Calculated properties

| Crystal | Case | Method | Remark | Result |
|---|---|---|---|---|
| Si(100)-(2×1), with one H on each dimer atom | band of the skeletal bend at B bonded to two Cl and Si (mixed with the skeletal bend at Si bonded to B and three Si; motion of the slab's own bonds; one mode per cell) at the reacting site after the step Si-H* + BCl3 → Si-BCl2* + HCl, 1.2 nm² cell | PBEsol | not checked against measurements; the product may have lower forms; less sure, as it couples to atoms that were held; rough, from few k-points | infrared intensity (per cell, summed over both in-plane directions) 27 km/mol |
| SiO2(101) (α-cristobalite, 4.9 single silanols/nm²) | band of the O-C stretch of CH3 bonded to O (mixed with the skeletal bend at Si bonded to C and three O; 2 modes per cell) at the reacting site after the step O-H* + Si(nPr)(OMe)3 → O-Si(nPr)(OMe)2* + MeOH, lateral cell size 1.6 nm² | PBEsol | not checked against measurements; the product may have lower forms; rough, from few k-points | infrared intensity (per cell, summed over both in-plane directions) 460 km/mol |
| β-Si3N4(0001) with 6.0 NH2/nm² and 6.0 NH/nm² | band of the skeletal bend at C bonded to Mo and O (mixed with the skeletal bend at Mo bonded to five C and N; the lower in wavenumber of 2 such; one mode per cell) at the reacting site after the step Mo(CO)6 → Mo(CO)5* + CO, lateral cell size 1.5 nm² | r2SCAN+rVV10 | not checked against measurements; the product may have lower forms | infrared intensity (per cell, field normal to the surface) 0.1 km/mol |